First-principles data

compound	symmetry	system	method	remark	result
AgSnGaF₆	P312, trigonal	(112̄0)-plane biaxial strain: -3%	DFT (r2SCAN)	-	lattice parameter a 5.654 Å; cell length c 4.692 Å; density 5.044 g/cm^3; average nearest-neighbour interatomic distance 1.989 Å; shortest bond length from Ga to its first coordination sphere 1.863 Å; largest Ga–ligand distance in the first coordination shell 1.952 Å
Cs₂MgPbSe₄	I4̄2m, tetragonal	same cell size and shape as Cs₂MgPbTe₄	DD-r2SCANH	-	calculated minimum direct band gap 2.623 eV
Sr2IrH5	I4mm	+1.2% uniaxial strain along [001]	DD-RSH-CAM	-	calculated band gap Eg 1.53 eV
Ca₄GeSe₅	I4, tetragonal	-	PET-OMAD-S (machine-learned potential)	-	C44 21.40 GPa; Hill-averaged Poisson ratio 0.233; longitudinal sound speed in the polycrystalline material 4.594 km/s; isotropic aggregate VS 2.709 km/s; Debye characteristic temperature from elastic data 306.5 K
MgSc₂GeO₆	P3̄m1, trigonal	(0001)-plane biaxial strain: -0.8%	DFT-PBEsol	-	volume 11.8 A^3/atom
Ti₂Pb	P6₃/mmc, hexagonal	-	DFT (r2SCAN)	-	calculated band gap Eg 0.00 eV
Al₂Ga₂PAsSb₂	Amm2, orthorhombic	-	DFT-PBEsol	-	ΔEf -0.22 eV per atom
InBiCl₆	P312, trigonal	-	DFT (LDA)	-	calculated minimum direct band gap 3.448 eV
InB₃Sb₂As₂	Amm2, orthorhombic	(001)-plane biaxial strain: -1.5%	hybrid DFT (HSE06)	-	D(E) averaged from about 0.2 eV below to about 0.2 eV above EF 0.147 states/eV per atom; strain-induced change in total energy 4.815 meV/atom; ⟨σ∥⟩ (tension positive) -2.562 GPa
SrCaI4	P2/m	-1% biaxial strain in the (100) plane	r2SCAN+D3(BJ)	without LO-TO splitting	top zone-centre optical mode 195 cm⁻¹
BeMg₂ZnTe₄	P4̄2m, tetragonal	-	hybrid DFT (HSE06)	-	volume 29.4 A^3/atom
Hf4NiAl	I422	-	DFT (r2SCAN)	without LO-TO splitting	top zone-centre optical mode 337 cm⁻¹
MgAg2SnS4	P-42m	-1% biaxial strain in the (001) plane	PET-OMat-S (machine-learned potential)	-	volume 24.2 A^3/atom
MgGeZn₂S₂O₂	Pmm2, orthorhombic	-	DFT (LDA)	doubtful: the cell and its end members may not have kept one structure	MgGeZn₂O₄–MgGeZn₂S₄ mixing energy (Pmm2 endmembers as reference) 36.91 meV/atom
Ca₄Zn	I4/m, tetragonal	-	DFT-PBEsol	-	C33 48.55 GPa; C44 16.53 GPa; Hill-averaged Poisson ratio 0.298; longitudinal sound speed in the polycrystalline material 3.982 km/s; isotropic aggregate VS 2.136 km/s; Debye characteristic temperature from elastic data 220.2 K
CdTl₄P₄S	R3m, rhombohedral	at p = 0.5 GPa	DFT (r2SCAN)	-	lowest zone-center optical phonon frequency (negative if imaginary) 25.11 cm⁻¹